LAK on r2SCAN geometries run on amorphous phase of In-Ga-Zn-O with 1:1:2 cation stoichiometry, O atom (bonded to 2 In and 2 Zn; 3.44 Å from the defect) at an O vacancy (charge +2; the missing O was bonded to 2 In and 1 Ga; nearest metals In at 2.3 Å, In at 2.3 Å, Ga at 3.2 Å, Ga at 3.3 Å and Ga at 3.3 Å) (remark: such values missed their lab check; a learned potential made the glass; includes a lasting rearrangement of the glass) finished: NQCC C_Q for ¹⁷O = -2.27 MHz
r2SCAN-D4/SMD//B3LYP-D4 run on wet-etch step in which HBr in water breaks the Al-N bond of the AlN cluster model AlCl2(H2O)-NH2, via initial addition of the incoming ligand to the metal, 1 M etchant as a preformed complex, 3 added explicit waters (remark: this method missed its lab check; the metal has fewer neighbors than in many solids, so may react far more easily than its film; the metal may hold too few waters; ωB97M-V's barriers on metals are below measured ones) finished: activation free energy at 25 °C (largest rise from the reactants or any earlier minimum) = 97.5 kJ/mol, common logarithm of the transition-state theory (TST) rate per bond per second with 1 molar pre-associated etchant at 25 °C = -4.3
r2SCAN+rVV10 run on bare β-Ga2O3(010), top Ga atom (originally bonded to 3 O) carrying 2 SCH3 (the surface has 2 H on its O atoms), 1.37 nm² cell (remark: a state may be metastable; the surface is metastable, as it has a lower form) finished: q_Bader(Ga) = 1.66 e, total Bader charge on the ligands = -0.78 e, Ga atom outward displacement = 0.43 angstrom, smallest bond length linking the gallium atom to the surface = 1.84 angstrom, remaining surface coordination of the Ga atom, ligands excluded = 2
LAK ΔSCF on r2SCAN geometries run on In-Ga-O in the amorphous phase (In:Ga at. ratio 1:5), Ga atom (neighbours O at 1.86, 1.91, 1.93 and 1.98 Å; H at 1.80 Å; nearest metal Ga at 2.74 Å; 1.8 Å from the defect) at an O vacancy holding two H (charge +2; as one H on metal and a hydroxyl; the missing O was bonded to 1 In and 2 Ga; nearest metals Ga at 1.8 Å, Ga at 1.9 Å, In at 2.3 Å, Ga at 3.1 Å and Ga at 3.3 Å) (remark: not checked against measurements; a learned potential made the glass; without the cell's charged background, about 0.2 eV higher per unit of positive charge) finished: Ga 2p core-level binding energy shift relative to the Ga average in the defect-free film = 0.35 eV
harmonic transition-state theory on optB88-vdW//rev-vdW-DF2 run on reaction Mo((CH3)3CN)2(N(CH3)2)2* → Mo((CH3)3CN)2(CH3NCH2)(N(CH3)2)* + H* on Mo(321) precovered with 7.8 H per nm², slab area 1.67 × 10⁻¹⁴ cm² per cell (remark: the same calculation in rev-vdW-DF2 missed its lab check on clean surfaces' barriers; may be too fast, as any rise to the separated fragments isn't counted) finished: lg(k_fwd/s⁻¹) at 200 °C = 5.8, lg(k_fwd/s⁻¹) at 300 °C = 7.1, lg(k_fwd/s⁻¹) at 400 °C = 8.1, log10 of the reactive sticking coefficient at 300 °C, neglecting site blocking by the layer = 0.0
rev-vdW-DF2 run on bare tetragonal SrTiO3(001), TiO2-ended, ordered monolayer of the alcohol C4H10O (R-OH → RO* + H*, R = butyl, H* on a surface anion), 3.3 × 10¹⁴ molecules/cm², 1 per cell (remark: this kind of calculation missed its lab check; such changes were mostly too negative) finished: work function shift ΔΦ on coating (vacuum-level step, excluding band bending) = -0.70 eV
r2SCAN+rVV10 with PBEsol's Born charges and ε∞ run on anatase TiO2 with 1 Ti replaced by C in a supercell of 16 formula units, stress-free, space group P1, the ideal anatase cell's axes a ≤ b, single domain at 0 K and fixed strain (remark: this method missed its lab check; the cell is polar, so this may be a frozen ferroelectric's response) finished: orientationally averaged static dielectric constant = 40.5, static κ along the a axis = 46.4, static relative permittivity along the b axis = 50.7, static εr along c = 24.5
ωB97X-D3(BJ) run on gaseous LaH(OiPr)2⁻, doublet, anion of: hydridodiisopropoxolanthanum finished: ZPE correction = 5.398 eV
HSE06 on r2SCAN geometries run on amorphous InGaZnO4, Ga atom (bonded to 4 O; 3.89 Å from the defect) at an O vacancy (charge +2; the missing O was bonded to 1 In and 2 Zn; nearest metals Zn at 2.0 Å, In at 2.2 Å, Zn at 2.4 Å, Ga at 2.7 Å and Ga at 2.7 Å) (remark: such values missed their lab check; a learned potential made the glass) finished: quadrupole interaction constant C_Q of the ⁷¹Ga nucleus = 9.8 MHz
r2SCAN on r2SCAN+rVV10 geometries run on polar o-phase (Pca21) HfO2 (100) film with 4 layers of metal ions and vacuum on both sides, polar axis [001], H2O-covered surfaces (2 H2O/25 Å² each) (remark: not checked against measurements) finished: energy with respect to the bulk monoclinic (P21/c) phase and isolated H2O at 0 K = 21.6 meV per cation
HSE run on wurtzite GaN, Mn–F defect pair (Mn_Ga–F_N), charge +1, spin 5/2, about Cs symmetry, nucleus: Ga with 4 N at 1.90 to 1.96 Å, 3.24 Å from the atom with the most spin (remark: the isotropic part lacks core polarization) finished: ⁶⁹Ga A-tensor eigenvalue of least magnitude = 8.27 MHz, intermediate-magnitude principal value of the ⁶⁹Ga hyperfine tensor = 8.85 MHz, ⁶⁹Ga A-tensor eigenvalue of largest magnitude = 10.8 MHz
rev-vdW-DF2 run on α-cristobalite SiO2(101) with 4.9 single silanols per nm², band of the antisymmetric Si-N stretch of N bonded to two C and Si (mixed with the symmetric N-C stretch of CH3 bonded to N; one mode per cell) at the reacting site after the step O-SiMe3* + SiH(NMe2)3 → O-SiH(NMe2)2* + SiMe3(NMe2) (earlier: SiMe3(NMe2) binds at O-H and loses NMe2 as HNMe2), 1.6 nm² cell (remark: not checked against measurements; the product may have lower forms; less sure, as it couples to atoms that were held) finished: IR band intensity per simulation cell (electric field along the surface normal) = 0.6 km/mol
r²SCAN run on 2H-MoS2 [P63/mmc], C on S's site next to W on Mo's site, 2H polytype, at the measured lattice, charge -1, Cs symmetry finished: carbon–tungsten bond distance in the defect center = 2.038 angstrom, total magnetic moment (spin contribution) = 1 μB
ωB97M-V/SMD//B3LYP-D4 run on aqueous cleavage of the Sn-O bond of Sn(OH)3-OSn(OH)2CH3 (a cluster model of a tin-oxo resist) by HF with H3O⁺, via initial addition of the incoming ligand to the metal, 1 M etchant as a preformed complex, 3 added explicit waters (remark: this method missed its lab check; includes the metal's uptake of water; the metal may hold too few waters; forms with a further bridge, which can be much lower, were left out) finished: TS1 electronic energy relative to infinitely separated reactants (Sn-F bond forming, H transferring) = -135.7 kJ/mol, electronic energy of the intermediate (bond intact, new non-water ligand on the metal) relative to separated reactants = -211.0 kJ/mol, electronic energy of the tin–oxygen bond cleavage transition state (TS2) referenced to the infinitely separated reactants = -167.8 kJ/mol
r²SCAN run on Ga-Zn-O in the amorphous phase (Ga:Zn at. ratio 1:2), O atom (bonded to 3 Zn at 1.83 to 1.97 Å), pristine, quenched model 4 (remark: such values missed their lab check; a learned potential made the glass) finished: NQCC C_Q for ¹⁷O = 5.18 MHz, η (EFG) = 0.88
r²SCAN run on a Ga vacancy near the interface of SiO2 on the polar faces of GaN, 1.2 Å into the GaN from interface 2, the N face, (000-1), of GaN against SiO2, at a site bonded to 4 N (remark: one site in one model; includes a wider rearrangement of the stack; not converged with the cell's size; the same calculation in HSE06 missed its lab check) finished: effective correlation energy U for defect charge q = +2 = 0.41 eV, effective correlation energy U for defect charge q = +1 = 0.17 eV
HSE run on near-interface N vacancy in Si3N4/GaN(1-100), at a depth of 3.5 Å in amorphous Si3N4 from interface 2, 3-fold coordinated by Si (remark: one site in one model) finished: M_tot (spin) for charge state +1 = 0.00 μB, shortest distance between Si atoms on opposite sides of the vacancy, charge state +1 = 2.38 angstrom
RPBE run on Ir (fcc) sigma-9 (114)[1-10] symmetric tilt boundary containing Mg, A = 1.25 nm² per solute (remark: only its sign in r2SCAN was checked against measurements; the parted cell's thin grains changed as it relaxed) finished: change in Griffith work of interfacial separation per solute atom (Rice-Wang, negative if embrittling), solute kept at the site where cleavage finds it = 0.06 eV
binary-encounter-Bethe (BEB) theory on G0W0 levels//ωB97X-D3(BJ) run on gaseous Fe(CO)3(OH2), name: aquatricarbonyliron (remark: not checked against measurements) finished: total electron-impact ionization cross section Q_ion(50 eV) = 14.6 Å², total electron-impact ionization cross section Q_ion(70 eV) = 16.3 Å², total electron-impact ionization cross section Q_ion(100 eV) = 16.7 Å², total electron-impact ionization cross section Q_ion(200 eV) = 14.7 Å², total electron-impact ionization cross section Q_ion(500 eV) = 9.42 Å², total electron-impact ionization cross section Q_ion(1000 eV) = 5.94 Å²
RPBE//rev-vdW-DF2 run on the reaction O2* → 2 O* on Rh(211) precovered with 7.5 O per nm², 1.07 nm² cell (remark: the layer rearranges into a higher form than its reference, and a lower one may exist; any barrier to entering the layer is left out; no saddle, as the path falls straight to the products) finished: energy of the highest point on the proposed path relative to the gas-phase reactant = -0.28 eV
HSE06 on r2SCAN geometries run on Ga-Zn-O in the amorphous phase (Ga:Zn at. ratio 2:1), Ga atom (with a share of the trapped electrons; neighbours O at 1.87, 1.92 and 1.98 Å; nearest metal Ga at 2.56 Å; 1.45 Å from the defect) at an O vacancy (charge 0; the missing O was bonded to 2 Ga and 1 Zn; nearest metals Ga at 1.4 Å, Ga at 1.6 Å, Zn at 2.4 Å, Ga at 3.1 Å and Ga at 3.3 Å) (remark: such values missed their lab check; a learned potential made the glass) finished: quadrupole interaction constant C_Q of the ⁷¹Ga nucleus = -14.9 MHz, η (EFG) = 0.49
PBEsol on HSE06 geometries run on α-Al2O3 [R-3c], Hf on Al's site next to Mg on Al's site, charge +1, spin 1/2, about C1 symmetry, nucleus: Mg with 6 O at 1.89 to 2.36 Å, part of the defect, 2.36 Å from the atom with the most spin (remark: the isotropic part lacks core polarization) finished: A_iso(²⁵Mg) = 1.08 MHz, anisotropic ²⁵Mg hyperfine coupling constant b (A∥ = a + 2b) = -0.30 MHz
LAK ΔSCF on r2SCAN geometries run on amorphous phase of In-Ga-Zn-O with 1:4:1 cation stoichiometry, O atom (of a hydroxyl; neighbours Ga at 1.87 Å (which has 4 O), In at 2.37 Å (6 O); H at 0.970 Å; 0.97 Å from the defect) at interstitial H (charge -1; as a hydroxyl; nearest metals Ga at 2.4 Å, In at 2.7 Å, Ga at 3.0 Å, Ga at 3.3 Å and Ga at 3.4 Å) (remark: a learned potential made the glass; metals trap two of the electrons, and in HSE06 such forms are almost never as stable as charge +1; includes a lasting rearrangement of the glass; without the cell's charged background, about 0.2 eV higher per unit of positive charge) finished: O 1s core-level binding energy shift relative to the O average in the defect-free film = 1.39 eV
rev-vdW-DF2 run on the reaction Rh(C2H4)2* → Rh(C2H4)* + C2H4* on Al/Rh-terminated RhAl(110) precovered with 11.9 Al per nm², 1.01 nm² cell finished: TS Rh···C distance (bond cleavage) = 2.47 angstrom, magnitude of the TS imaginary frequency with the slab atoms held fixed = 72 cm-1, q_Bader(ads) at the TS = -3.74 e, E_ZPE(TS) − E_ZPE(IS) = -0.10 eV